Computed values

According to r2SCAN+rVV10, the reaction SiHCl2* → SiHCl* + Cl* (decomposition of an adsorbed fragment; the group's Cl moves to a surface Ge atom that is three or more bonds from its site, and its Si atom bonds to a surface Ge atom that is two bonds from its site) at the two atoms of one dimer (Ge-SiHCl2 and Ge-H) on otherwise unpassivated Ge(001)-(2×1) (periodic surface cell, 2.56 nm²) (remark: a state with two lone dangling bonds may have a lower, spin-polarized form; the reference surface relaxed to a lower form) has a d(Cl-Ge) of the new bond, product of 2.20 Å and a d(Si-Ge) of the new bond, product of 2.45 Å.